DFT results

Q: What does r²SCAN on HSE06 geometries give for the Mo–Ga complex (Mo_In–Ga_In) in bixbyite In2O3 (space group Ia-3) (charge +1, spin 1, on the In site with 6 O at a mean 2.18 Å and the In site with 6 O at a mean 2.19 Å, about C1 symmetry, nucleus: In with 6 O at 2.11 to 2.28 Å, 3.38 Å from the atom with the most spin) (remark: the isotropic part lacks core polarization)?
A: The indium-115 isotropic HFC constant is 88.4 MHz and the axial component of the ¹¹⁵In hyperfine tensor, (A∥ − a_iso)/2 is 1.08 MHz.

Q: What does hybrid DFT (HSE06) give for an Au substitutional on In (Au_In) in zinc blende InP (charge +1, spin 3/2, about Td symmetry, nucleus: In with 4 P at 2.55 to 2.59 Å, 4.14 Å from the atom with the most spin, mean of 12 alike) (remark: the ground state is unsure; the isotropic part lacks core polarization)?
A: The indium-115 isotropic HFC constant is -20.1 MHz and the axial component of the ¹¹⁵In hyperfine tensor, (A∥ − a_iso)/2 is 3.08 MHz.